We ran r2SCAN meta-GGA on the Y_Ru defect in B2 RuTi (site fraction 1/16) and found that its substitution energy is 4.6 eV.
When the Sb_As defect in CdAs2 [I4_122] (site fraction 1/16) is calculated with DFT-LDA (remark: doubtful: it includes the strain energy of another functional's geometry), the substitution energy is 0.2 eV.
We ran HSE06 hybrid DFT on the Ti_Hf defect in ZrHf4N4 [I4/m] (site fraction 1/16) (remark: doubtful: it includes the strain energy of another functional's geometry) and found that its substitution energy is 0.1 eV.
We ran r2SCAN meta-GGA on the P_S defect (next to 2 Cr, 1 Ga and 1 Ti) in GaCr2Ti2S8 [Imm2] (site fraction 1/16) and found that its substitution energy is 1.5 eV.